compound  system  functional  remark  ¹⁷O C_Q [MHz]
glassy InGaZnO4  O atom (bonded to 2 In and 1 Ga; 2.89 Å from the defect) at an O vacancy holding one H (charge +1; as H on metal; the missing O was bonded to 2 Ga and 1 Zn; nearest metals Ga at 1.8 Å, Zn at 2.0 Å, Ga at 2.8 Å, In at 2.9 Å and In at 3.4 Å)  HSE06 on r2SCAN geometries  such values missed their lab check; a learned potential made the glass; includes a lasting rearrangement of the glass  -5.42